ordered Cd0.5Zn0.5O in #123 (with the lattice vectors of MgZnO2) was studied in DFT (PBE), where its frequency of the lowest Γ-point optical mode (negative values denote imaginary frequencies) equals 88.51 cm-1.
Within DFT (PBE), the cobalt nickel silicide Co2NiSi6 in #139 is found to have a volume per atom of 12.9 Å³/atom.
the magnesium zinc tungsten oxide MgZnW2O8 in #3 (ε = +1% along [001], all other strain components zero) was studied in PET-OMAD-S (machine-learned potential), where its total energy per atom referenced to zero strain equals 0.944 meV per atom and its longitudinal stress in uniaxial tension (+) or compression (−) equals 2.692 GPa.
intermetallic CoPd in #6 (+6.75% shear deformation between [001] and [010]) was studied in MEAM (force field), where its total energy per atom referenced to zero strain equals 14.33 meV per atom and its stress in shear equals 5.206 GPa.
Within PBE+U, the lithium chromium manganese oxide Li2CrMnO4 in #15 is found to have a net magnetic moment μ of 0.00 μ_B/atom.
Ga6N3P2As in P3m1 (+2.4% biaxial strain in the (0001) plane) was studied in r2SCAN meta-GGA, where its electronic DOS in a window of about ±0.4 eV centered on the Fermi energy equals 0.052 states/eV per atom, its total energy per atom referenced to zero strain equals 12.35 meV per atom and its average in-plane stress (σxx + σyy)/2 (tensile > 0) equals 4.961 GPa.
B2 CoAl was studied in RPBE, where its volume per atom equals 11.8 Å³/atom.
In the lab, Ti8C5 (R-3m) shows a = 6.115, c = 14.9 Å (trigonal ordered). Within DFT (PBE), the titanium carbide Ti8C5 in #166 is found to have a unit-cell edge length a of 6.134 angstrom, a c of 14.88 angstrom, a density ρ of 4.553 g/cm³, an average nearest-neighbour interatomic distance of 2.116 angstrom, a shortest bond length from Ti to its first coordination sphere of 2.105 angstrom and a distance from Ti to its farthest first-shell neighbor of 2.166 angstrom.